Calculated properties

With r2SCAN ΔSCF on HSE06 geometries, we obtain for a Si atom (bonded to 4 Si at 2.32 to 2.35 Å; 1.9 Å into the Si from the interface) in a stack of nitrided SiO2/Si(001) (remark: atoms' shifts narrowly missed their lab check; one small model of the interface; the frozen core made Si's shifts 12% too large in test molecules) a ΔBE(Si 2p) vs. the mean in the Si interior of -0.14 eV.